Simulation summary

Within r2SCAN, Ag5CuB10O18 (P21) is found to have a bulk modulus of 88 GPa. monoclinic Ti2NbAu2B4 (#12) was studied in r2SCAN, where its ΔHf equals -0.76 eV per atom.